r2SCAN run on NaBaScB2O6 (R-3, no. 148) finished: formation energy per atom = -3.02 eV atom⁻¹
r²SCAN+rVV10 run on InSnTe3 (P-31m) finished: incompressibility = 25 GPa
r2SCAN run on VNbB (I4/mmm, no. 139) finished: incompressibility = 243 GPa
r²SCAN+rVV10 run on C11H12N2O4S (P-1, no. 2) finished: n(N 2p) per atom summed over filled states = 3.6, occupied N 2p band center relative to the valence band maximum = -4.24 eV, n(S 3p) per atom summed over filled states = 1.4, occupied S 3p band center relative to the valence band maximum = -7.56 eV
r2SCAN run on SnCrRh2 (I4/mmm, no. 139) finished: product of resistivity and electron mean free path along the least favourable axis = 27.8 ×10⁻¹⁶ Ω m²
r²SCAN+rVV10 run on CrY6Sb2 (P-62m, no. 189) finished: product of resistivity and electron mean free path along the least favourable axis = 67.7 ×10⁻¹⁶ Ω m², degree of spin polarization of the current = 46 %
r2SCAN run on FrLiN2H4 (P6222, no. 180) finished: cell volume per atom = 12.6 Å^3/atom
GW (G0W0 from r²SCAN) run on PdZnTeO6 (P-31c, no. 163) finished: calculated band gap Eg = 3.27 eV
r2SCAN run on Zn5Ca2Si3 (P-4m2, no. 115) finished: bare Drude plasma energy = 5.05 eV, lowest of the three principal unscreened plasma energies = 2.30 eV, lowest bulk plasmon energy = 13.75 eV, −Re(ε)/Im(ε) at a wavelength of 633 nm = 0.04, solar absorptivity of the opaque material = 37 %, visible light transmittance of a 10 nm film = 17 %
r²SCAN+rVV10 run on C16H21NOTi (P-1, no. 2) finished: average Bader charge of N = -1.30 e, average Bader charge of H = 0.03 e, average Bader charge of Ti = 1.92 e, average Bader charge of C = -0.01 e, average Bader charge of O = -1.17 e
r2SCAN run on Ti3Hf2C4 (C2/m, no. 12) finished: volume-normalised absorption cross-section of a small spherical particle in water over 400–700 nm = 13 μm²/μm³, volume-normalised absorption cross-section of a small spherical particle in water over 700–1350 nm = 5.4 μm²/μm³
r²SCAN+U run on MgSc2VO6 (P1) finished: modulus of the vanadium nuclear quadrupole coupling e²Qq/h = 7.91 MHz, max. NQR freq. (V) = 1.69 MHz